Calculated properties

## freestanding (111)-oriented ZrO$_2$ thin film 6 cation layers thick, cut from the ferroelectric orthorhombic Pca2_1 phase, polar axis c, with 1 × (OH⁻ added on the positive face and H⁺ added on the negative face), doped with 1 Al for Zr and 1 interstitial H per 46 Å² cell, dopants in the outermost cation layer at the polarization's positive face
LDA on r2SCAN+rVV10 geometries results
remark: not checked against measurements; sensitive to the arrangement of H
ΔE$_{vac}$(doped) − ΔE$_{vac}$(undoped) with ΔE$_{vac}$ taken as positive minus negative polar face: 0.26 eV

## 2×1-reconstructed Si(001) with all other surface sites terminated by Cl, reaction I* + H* → HI(g) (recombinative desorption) at the two atoms of one dimer (Si-I and Si-H), A$_{cell}$ = 2.36 nm²
HSE06-D3(BJ)//r2SCAN+rVV10 results
remark: its k-points omit Γ, so the gap may be too wide; the saddle may be that of another motion
calculated HOMO–LUMO gap of the thin slab at the TS (including surface states): 1.83 eV

## (100)-oriented anatase TiO$_2$/HfO$_2$ superlattice, 2 and 2 cation planes in turn, stress-free, space group Pmna, the ideal anatase cell's axes
PBEsol on r2SCAN+rVV10 geometries results
remark: not checked against measurements; functionals give different space groups
mean Born effective charge Z*$_{aa}$ of Ti: 5.58 e
mean Born effective charge Z*$_{bb}$ of Ti: 5.91 e
mean cc component of the Born effective charge tensor of Ti: 5.45 e
mean Born effective charge Z*$_{aa}$ of Hf: 6.22 e
mean Born effective charge Z*$_{bb}$ of Hf: 5.42 e
mean cc component of the Born effective charge tensor of Hf: 5.05 e

## tungsten monocarbide (WC) (space group P$\bar{6}$m2, No. 187), tin atom occupying a carbon lattice site
DFT-r2SCAN results
Bader charge on Sn: -0.05 e
atomic magnetic moment of tin: 0 Bohr magnetons
Ω$_{rel}$: 18.6 Å3
shortest Sn-W interatomic distance: 2.42 Å
shortest Sn-C interatomic distance: 2.86 Å

## the reaction AlH2(dmap)* → AlH2* + dmap* on Al-terminated NiAl(100), dmap: 1-dimethylamino-2-propoxide
harmonic transition-state theory on rev-vdW-DF2 results
remark: this method missed its lab check on barriers; only an estimate, as no saddle converged
log10 k$_f$(200 °C) in s⁻¹: -3.0
log10 k$_f$(300 °C) in s⁻¹: -0.1
log10 k$_f$(400 °C) in s⁻¹: 2.0
log10 of the reverse rate constant in s⁻¹ at 300 °C, per site at unit coverages: 2.0
log10 of the reaction probability per gas-surface collision at 300 °C: 0.0

## transition state of the gas-phase abstraction Co(tmeda)Cl2 + CH3 → Co(CH3N(CH2)CH2CH2N(CH3)CH3)Cl2 + CH4, triplet path; tmeda: tetramethylethylenediamine
ωB97X-D3(BJ) results
remark: spin-contaminated
magnitude of the imaginary vibrational frequency: 1850 cm^-1
net charge of the first reactant fragment from Hirshfeld population analysis: 0.00 e
net spin population on the first reactant fragment: 2.49

## hydroxylated monoclinic HfO$_2$ ($\bar{1}$11) with terminal OH, bridging OH and H$_2$O densities of 2.3, 2.3 and 2.3 nm⁻² respectively, reaction O-H* + SiH3(NiPr2) → O-SiH3* + HNiPr2 (first ligand exchange), in-plane supercell area 1.31 nm²
r2SCAN+rVV10 results
remark: not checked against measurements; the by-product is still bonded
reaction energy ΔE, separated reactants → adsorbed products (before desorption): -1.31 eV
desorption energy of the gaseous product: 0.94 eV

## reaction Al(C2H5)(acac)* → Al(acac)* + C2H5* on Al/Cu-terminated θ-CuAl2(101), acac: acetylacetonate
r2SCAN+rVV10//rev-vdW-DF2 results
remark: this method puts whole depositions too far uphill
energy change of the surface reaction, each species adsorbed on its own: 0.52 eV

## amorphous 3:1:2 indium-gallium-zinc oxide, O atom (bonded to 1 In, 1 Ga and 2 Zn; 2.99 Å from the defect) at an O vacancy (charge 0; the missing O was bonded to 1 In and 2 Zn; nearest metals Zn at 1.7 Å, Zn at 1.8 Å, In at 1.8 Å, In at 3.2 Å and Ga at 3.5 Å)
LAK on r2SCAN geometries results
remark: such values missed their lab check; a learned potential made the glass; the sign means little, as η is near 1
C_Q(¹⁷O): -2.22 MHz

## cobalt disilicide (CoSi$_2$) (space group Fm$\bar{3}$m, No. 225), Cl randomly substituted for Co, 5.8 defects per 100 lattice sites, i.e. 17% of the Co sublattice
LDA on PBEsol geometries results
remark: many defects may have changed form on relaxing; not fully relaxed
N(E$_F$): 0.23 states/(eV atom)

## aqueous-phase Si–N bond breaking by HF in silicon nitride modeled by the Si(NH$_2$)$_2$(OH)-NHSiH$_3$ cluster, no further explicit waters, etchant at 1 mol/L, associative path
DLPNO-CCSD(T)/CBS//B3LYP-D4 plus ωB97M-V/SMD solvation results
remark: this method missed its lab check; the change with temperature is unreliable; probably overstates the barrier, as another protonated group would leave first; ωB97M-V's Si-N barriers are far below those from measured etch rates
common logarithm of the transition-state theory (TST) rate per bond per second in 1 molar etchant at 80 °C: -4.8

## layered hexagonal (held flat) ZnS with Mg on 4.17% of the cation sites, stress-free, one quasi-random Zn46Mg2S48 cell
DFT-r2SCAN results
remark: not checked against measurements
energy above the wurtzite phase: 335.1 meV per formula unit

## amorphous In-Ga oxide (In:Ga = 1:5), Ga atom (neighbours O at 1.86, 1.88 and 1.92 Å; H at 1.54 Å; nearest metal Ga at 3.16 Å; 1.54 Å from the defect) at an O vacancy holding one H (charge -1; as H on metal; the missing O was bonded to 1 In and 2 Ga; nearest metals Ga at 1.7 Å, In at 1.9 Å, Ga at 2.1 Å, Ga at 3.1 Å and Ga at 3.6 Å)
DFT-r2SCAN results
remark: not checked against measurements; a learned potential made the glass; metals trap two of the electrons, and in HSE06 such forms are almost never as stable as charge +1; without the cell's charged background, about 0.2 eV higher per unit of positive charge; with the core hole its sign may differ
ΔE$_B$(Ga 1s, initial state) with respect to the pristine-film Ga average: -0.12 eV
initial-state contribution to the Ga 1s binding energy shift, referenced to the same atom with no defect present: -0.63 eV

## hydroxylated monoclinic ZrO2(001), with 7.5 bridging OH per nm², reaction O-Zr(C5H5)(NMe2)2* + H2O → O-Zr(C5H5)(NMe2)(OH)* + HNMe2 (co-reactant's ligand exchange; following O-H* + ZrCp(NMe2)3 → O-Zr(C5H5)(NMe2)2* + HNMe2; the grafted Zr is bonded to two O and one OH of the surface), 1.07 nm² cell
HSE06-D3(BJ)//r2SCAN+rVV10 results
remark: not checked against measurements
reactant E$_{ad}$ (negative for exothermic adsorption): -0.84 eV
energy of the separated products relative to the separated reactants: -0.38 eV
E$_{rxn}$ at the preferred site among those considered (non-interacting reactants to non-interacting products): -1.20 eV
ΔE (separated reactants → adsorbed products, before desorption): -1.22 eV
desorption energy of the gas-phase product: 0.84 eV

## solid Fe2(acac)3(hfac)2, molecular crystal, space group P-1, 2 formula units per primitive cell, an ordered model of a disordered crystal
rev-vdW-DF2 results
remark: this method missed its lab check on differences between like compounds; this functional's sublimation energies depend on the pseudopotentials
static sublimation energy without vibrational contributions: 163.1 kJ mol⁻¹
enthalpy of sublimation at 298 K, estimated as the static sublimation energy minus 2RT: 158.1 kJ mol⁻¹
negative of the intermolecular lattice energy: 176.6 kJ mol⁻¹
conformational energy change from the in-crystal to the relaxed gas-phase geometry: -13.5 kJ mol⁻¹

## gas-phase ligand-exchange reaction RhCl(PF3)2 + SiH2I2 → RhI(PF3)2 + SiH2ClI
ωB97X-D3(BJ) results
length of the newly formed Rh–I bond in the first product: 2.54 Å
Mayer bond order of the first product's new rhodium–iodine bond: 0.95
charge on Rh in the first product from Hirshfeld population analysis: 0.08 e
newly formed Si–Cl bond distance in product 2: 2.04 Å
MBO(Si–Cl) for the new bond in the second product: 1.18
partial atomic charge of silicon in the second product (Hirshfeld method): 0.30 e